Computed values

formula & space group & system & functional & remark & result \\
\hline
AlAs & - & Sn incorporated on the Al sublattice, q = +1, defect density 1×10²⁰ cm⁻³, without phonon-carrier scattering & HSE06 (partly with r2SCAN force constants) + T-matrix and Boltzmann transport & the same calculation in r2SCAN missed its lab check on dopants that give free carriers & phonon thermal conductivity at 300 K with the defect's mass mismatch but unchanged force constants 41.8 W/mK \\
Cu2O & Pn-3m & Bi on Cu's site & hybrid DFT (HSE06) & spin-orbit coupling matters here, and is left out; a charge may not be stable & (+1/+2) double donor level above the valence band 0.13 eV; (+1/+2) double donor level below the conduction band 1.90 eV; acceptor ionization energy (-1/0) 1.92 eV; (-1/0) acceptor level below the conduction band 0.11 eV \\
Si2N2O in the amorphous state & - & reaction Si-O + H2O → Si-OH + H-O of one molecule with one Si-O bond, lowest identified by screening such bonds & PBE0-D3(BJ) on r2SCAN+rVV10 geometries & barely checked against measurements; a learned potential made the glass; probably about 0.2 eV too low, to judge by coupled cluster on molecules; the attacked bond doesn't fully break & TS energy (relative to the isolated molecule and bare glass) -0.04 eV \\
anatase TiO2:La,Li (1 La replacing Ti, 1 interstitial Li, 8-formula-unit cell) & - & most stable configuration found, cell and ions fully relaxed, P1 symmetry, ideal anatase axes (a ≤ b), single-domain response at fixed strain, T = 0 K & DFT (PBEsol) & the same calculation in r2SCAN+rVV10 missed its lab check; the cell is polar, so this may be a frozen ferroelectric's response & directionally averaged static relative permittivity ε_r 37.4; static ε_r (E ∥ a) 33.3; zero-frequency dielectric constant for E ∥ b 54.2; c-axis static dielectric constant 24.7 \\
amorphous In-Zn mixed oxide with a molar In-to-Zn ratio of 1:1 & - & In atom (bonded to 6 O; 3.95 Å from the defect) at an O vacancy (charge 0; the missing O was bonded to 1 In and 3 Zn; nearest metals In at 1.5 Å, Zn at 1.7 Å, Zn at 2.4 Å, Zn at 2.4 Å and In at 3.4 Å) & DFT (r2SCAN) & not checked against measurements; a learned potential made the glass; with the core hole its sign may differ & In 1s binding energy shift without final-state effects, relative to the In average in the defect-free film 0.09 eV; initial-state indium 1s core-electron binding energy minus that of the same atom without the defect 0.00 eV \\
Ta(NtBu)(NMe2)3 adsorbed on α-cristobalite SiO2(101) with 4.9 single silanols per nm² & - & undissociated, 0.61 molecules/nm² & HSE06-D3//r2SCAN+rVV10 & the same calculation in r2SCAN+rVV10 missed its lab check; at best metastable, as a reacted form is lower in r2SCAN+rVV10 & adsorption energy (negative if bound) -1.22 eV \\
gaseous Si(nPr)Cl & - & name: chloro(propyl)silicon & ωB97X-D3(BJ) & - & Hirshfeld partial charge on silicon 0.24 e; Hirshfeld charge on the propyl ligand -0.10 e; Hirshfeld partial charge on chlorine -0.14 e \\
the reaction C2H4* → CH2CH* + H* on Si-terminated CoSi2(111) & - & - & harmonic transition-state theory on optB88-vdW//rev-vdW-DF2 & the same calculation in rev-vdW-DF2 missed its lab check on barriers & log10 of the forward rate constant in s⁻¹ at 200 °C 4.2; log10 of the forward rate constant in s⁻¹ at 300 °C 5.7; log10 of the forward rate constant in s⁻¹ at 400 °C 6.8; log10 of the reverse rate constant in s⁻¹ at 300 °C, per site at unit coverages 3.3; log10 of the reaction probability per gas-surface collision at 300 °C -6.2 \\
a-HfO2 (6.7 OH/nm²) & - & reaction [C6H13S]* + HfCl4 → Cl* + [C6H13S]HfCl3 at a full inhibitor layer of hexanethiol (bound by HexSH + OH* → C6H13S* + H2O; 4.2 per nm²), 1.19 nm² supercell, gas pressure 10 Pa & transition-state theory on r2SCAN+rVV10 & not checked against measurements; from a constrained structure, not a true saddle; in the adsorbed product the ligand only bridges to the surface; one patch of a glass that a learned potential made; other bonds change too; the separated products may be too high; the top may be a constrained point on the way into the layer; with estimated vibrations & common logarithm of the net per-site reaction rate in s⁻¹ at 150 °C, competition from other reactions ignored -4.3; common logarithm of the net per-site reaction rate in s⁻¹ at 250 °C, competition from other reactions ignored -3.7; common logarithm of the net per-site reaction rate in s⁻¹ at 350 °C, competition from other reactions ignored -3.3 \\
reaction PH2(SH)(g) + e⁻ → PH2(g) + SH⁻(g) & - & - & PBE0-D3(BJ)//ωB97X-D3(BJ) & not checked against measurements & thermochemical threshold E_th(0 K) 0.61 eV \\
reaction SnCl3(NH2)(g) → SnCl3(g) + NH2(g) & - & - & B2GP-PLYP-D3(BJ)//ωB97X-D3(BJ) & not checked against measurements & bond cleavage energy at 0 K 2.98 eV \\
gas-phase ligand exchange Pt(MeCp)(CH3)3 + Zn(C2H5)2 → Pt(C2H5)(MeCp)(CH3)2 + Zn(C2H5)(CH3) & - & - & PBE0-D3(BJ)//ωB97X-D3(BJ) & not checked against measurements; a far lower saddle may exist & ΔH‡ (298 K, singlet path, vs. separated reactants) 159.6 kJ/mol \\
single gas-phase pair of neutral Ti and Ge atoms & - & lowest-energy state found, separate α and β spatial orbitals & scalar-relativistic CCSD(T) & unlike r2SCAN's & number of excess majority-spin electrons at a distance of 2 Å 0.00 \\
(110) surface of silicon with every outermost atom terminated by a single fluorine atom & - & etch step (*Si)(*SiF)2SiF + H2O(g) → (*Si)(*SiF)SiF(OH) + *SiHF (H2O breaking the Si-Si chain bond), simulation cell of 1.25 nm² & HSE06-D3(BJ)//r2SCAN+rVV10 & r2SCAN+rVV10 missed its lab check on barriers & activation energy E_a with respect to the adsorbed reactant state 3.05 eV; barrier height relative to the separated reactants 2.73 eV; reverse activation barrier 2.77 eV \\
amorphous Ga-Zn oxide (Ga:Zn = 1:1) & - & Zn atom (bonded to 3 O and 1 H; to 4 O without the defect; 1.75 Å from the defect) at an O vacancy holding one H (charge +1; as H on metal; the missing O was bonded to 2 Ga and 2 Zn; nearest metals Zn at 1.6 Å, Zn at 1.9 Å, Ga at 3.1 Å, Zn at 3.1 Å and Ga at 3.2 Å) & HSE06 on r2SCAN geometries & such values missed their lab check; a learned potential made the glass; includes a lasting rearrangement of the glass & nuclear quadrupole coupling constant C_Q of ⁶⁷Zn 8.3 MHz \\
trimethyl(pyrrolidino)silane adsorbed on TiN(111), with a full layer of O in the places of the next N & - & undissociated, 1.08 molecules/nm² & vdW-DF2 & an idealized termination; a bond of the surface opens & d_min(N_ads-Ti_surf) 2.15 Å \\
SiMe3(NHSiMe3) adsorbed on Ge(100)-(2×1), with one H on each dimer atom & - & coverage 0.78 per nm², intact & RPBE-D3//r2SCAN+rVV10 & not checked against measurements & adsorption energy (negative if bound) -0.48 eV \\
Ag at the coincidence interface of Cu(111) with two sheets of graphene & - & one solute atom per 0.66 nm², matched at 12:13 surface cells, rotated by 16.1°, graphene strained by -1.5% and -1.5% & rev-vdW-DF2 & the same calculation in r2SCAN missed its lab check; an idealized interface, with no sites tried inside the graphene & strengthening/embrittling energy per solute atom in the Rice-Wang model (solute on the cleaved graphene face, embrittling when negative) 2.60 eV \\
In substituting for one Si atom at a depth of 3.0 Å in Co/Si-terminated CoSi(100) & - & - & RPBE on rescaled rev-vdW-DF2 geometries & the same calculation in rev-vdW-DF2 missed its lab check on pure metals; the clean slab may be magnetic & energy change on replacing one silicon atom with indium drawn from gaseous InH3 less 3/2 H2, the removed atom going to solid silicon 0.91 eV \\
the gas-phase dissociation TiCl2(OH) → TiCl2 + OH & - & - & PBE0-D3(BJ)//ωB97X-D3(BJ) & not checked against measurements & bond cleavage energy at 0 K 4.84 eV \\
Ta (single atom) / free-standing pristine 1L GaS & - & - & RPBE on r2SCAN+rVV10 geometries & the same calculation in r2SCAN+rVV10 missed its lab check; a lower state that displaces an atom of the sheet isn't counted & maximum binding energy over all sites, relative to the free atom (positive = bound) 3.51 eV \\
SiF2I* → SiFI* + F* on the Si-terminated TaSi2(10-12) surface & - & - & r2SCAN+rVV10//rev-vdW-DF2 & the same calculation in rev-vdW-DF2 missed its lab check & E_a from the adsorbed reactant 0.63 eV \\
GaN(0001), with OH on three in four of the top Ga atoms and H2O on the rest & - & reaction OH* + BuSH → SBu* + H2O (BuSH = butanethiol), 1.05 nm² cell, gas at 10 Pa & transition-state theory on r2SCAN+rVV10 & this method missed its lab check on sticking probabilities; a lower path may exist; other bonds change too; the polar slab has an unscreened field; the slab has a lower form & common logarithm of the net per-site reaction rate in s⁻¹ at 150 °C, competition from other reactions ignored -8.2; common logarithm of the net per-site reaction rate in s⁻¹ at 250 °C, competition from other reactions ignored -7.1; common logarithm of the net per-site reaction rate in s⁻¹ at 350 °C, competition from other reactions ignored -6.4; common logarithm of the net per-site reaction rate in s⁻¹ at 450 °C, competition from other reactions ignored -5.8 \\
the aqueous cleavage of the Si-Si bond of Si(GeH3)(SiH3)(OH)-SiH3 (a cluster model of SiGe) by OH⁻ & - & 3 further explicit waters, etchant at 1 mol/L, associative path & LC-ωPBE-D3(BJ)/SMD//B3LYP-D4 & this method missed its lab check & G(reactant complex) − G(separated reactants) at 25 °C -10.0 kJ/mol; Gibbs free energy change at 25 °C from the separated reactants to transition state 1 (Si-O bond-forming step) 49.5 kJ/mol; Gibbs energy change from the separated reactants to the first intermediate (adduct) at 25 °C 17.3 kJ/mol; ΔG_TS2 (Si-Si breaking, T = 25 °C, relative to the free reactants) 52.4 kJ/mol; ΔG(separated reactants → Int2) at 25 °C, with the bond cleaved and a new substituent on the central atom 24.7 kJ/mol; G_rel of the 3rd TS (H transfer, T = 25 °C, zero at separated reactants) 22.4 kJ/mol \\